Calculated properties

[PBE] osmium (space group Cmcm, orthorhombic): near-Fermi-level density of states (DOS, window half-width ≈ 0.4 eV) = 0.625 states/eV per atom, Drude plasma energy ħω_p averaged over directions = 8.357 eV, bulk resistivity × MFP, directional mean = 5.605 10⁻¹⁶ Ω m²
[PBE+D3(BJ)] NaBa3N (space group P63/mmc): near-Fermi-level density of states (DOS, window half-width ≈ 0.4 eV) = 0.776 states/eV per atom